Simulation summary

- Cu3Ag (R-3m, No. 166): r2SCAN meta-GGA plasma frequency 8.74 eV, rms Fermi velocity 11.8 ×10⁵ m/s, resistivity times mean free path 7.69 ×10⁻¹⁶ Ω m², lowest plasma frequency 8.36 eV, highest plasma frequency 8.92 eV, resistivity times mean free path along best axis 7.30 ×10⁻¹⁶ Ω m²